First-principles data

Pb3CdSn2Se6 (P1, No. 1), Ga-on-Pb substitution (Ga_Pb) (site 1 of 3), 1 out of 6 by DFT (PBEsol) → theoretical highest occupied to lowest unoccupied eigenvalue gap 0.000 eV
Mg6Ti11BiO30 (P1) by DFT (PBEsol) → theoretical highest occupied to lowest unoccupied eigenvalue gap 0.168 eV
Ga5Al3As4Sb4 (Cm, No. 8) by DFT (PBEsol) → theoretical highest occupied to lowest unoccupied eigenvalue gap 0.037 eV
InGaAs2 (P-4m2), neutral In-on-Ga antisite, 32-atom cell by DFT-LDA → theoretical highest occupied to lowest unoccupied eigenvalue gap 0.000 eV
ordered Hf0.25Ti0.75Zn (P4/mmm, No. 123), neutral Hf antisite on the Ti site (Hf_Ti) (site 1 of 2), supercell of 32 atoms by HSE06 hybrid DFT → theoretical highest occupied to lowest unoccupied eigenvalue gap 0.000 eV
SrSiV2O8 (P-3), neutral O vacancy (3-fold site), 36-atom cell by r²SCAN0 → theoretical highest occupied to lowest unoccupied eigenvalue gap 3.695 eV, net μ_spin per cell 2 Bohr magnetons
Zr2Pt3S5Se5 (P3m1), Te substituting for Se (site 5 of 5), 1 in 15 by HSE06+D3(BJ) → theoretical highest occupied to lowest unoccupied eigenvalue gap 0.129 eV, theoretical largest energy gap near the Fermi level 0.602 eV
WMo2S3Se3 (P3m1, No. 156), neutral missing Mo atom (v_Mo) (next to 3 S and 3 Se), supercell of 36 atoms by DFT-LDA (remark: doubtful: the moment doesn't fit the electron count, so bands are partly filled on this k-mesh) → theoretical highest occupied to lowest unoccupied eigenvalue gap 0.000 eV
SnGe5 (P1, No. 1), neutral missing Ge atom (v_Ge) (site 9 of 10), supercell of 36 atoms by optPBE-vdW → theoretical highest occupied to lowest unoccupied eigenvalue gap 0.000 eV
stannite Cu2ZnSnSe4, Rh-on-Cu substitution (Rh_Cu), 10% Rh doping by DFT (PBEsol) (remark: doubtful: the moment doesn't fit the electron count, so bands are partly filled on this k-mesh) → theoretical highest occupied to lowest unoccupied eigenvalue gap 0.000 eV
tetragonal SrMoO4, Zn-on-Mo substitution (Zn_Mo), 1 out of 8 by HISS → theoretical highest occupied to lowest unoccupied eigenvalue gap 4.396 eV, net μ_spin per cell 4 Bohr magnetons, highest spin magnetic moment among all atomic sites 0.837 Bohr magnetons
Rb2FeSe2O6 (R-3m, No. 166), neutral missing Se atom (v_Se), supercell of 44 atoms by HSE06 hybrid DFT → theoretical highest occupied to lowest unoccupied eigenvalue gap 1.211 eV, net μ_spin per cell 20 Bohr magnetons, highest spin magnetic moment among all atomic sites 4.243 Bohr magnetons
Mg2Si2PAs3 (C2, No. 5), Ge-on-P substitution (Ge_P), 1 out of 4 by HSE06 hybrid DFT → theoretical highest occupied to lowest unoccupied eigenvalue gap 0.899 eV, net μ_spin per cell 1 Bohr magnetons, highest spin magnetic moment among all atomic sites 0.286 Bohr magnetons
Na3NbS2Se2 (Fmm2), Bi substituting for Se, 1 in 8 by HSE06 hybrid DFT → theoretical highest occupied to lowest unoccupied eigenvalue gap 0.758 eV, net μ_spin per cell 1 Bohr magnetons, highest spin magnetic moment among all atomic sites 0.364 Bohr magnetons
ordered Cd0.75Hg0.25Te (I-42m, No. 121), Bi-on-Te substitution (Bi_Te), 1 out of 16 by HSE06 hybrid DFT → theoretical highest occupied to lowest unoccupied eigenvalue gap 0.000 eV, highest spin magnetic moment among all atomic sites 0.258 Bohr magnetons
Pt3S4Te2 (C2/m, No. 12), P-on-Te substitution (P_Te), 1 out of 6 by r²SCAN+rVV10 → theoretical highest occupied to lowest unoccupied eigenvalue gap 0.000 eV